Computed values

With r²SCAN+SOC, we obtain for SrO (101̄1) (P6₃/mmc, #194) (9.0 Å thick) (remark: doubtful: it includes the strain energy of another functional's geometry) a surface energy of 1.06 J/m2.